DFT results

crystal & symmetry & theory & calculated band gap [eV] \\
\hline
SnSi4Ge2C & #8 & HISS & 0.00 \\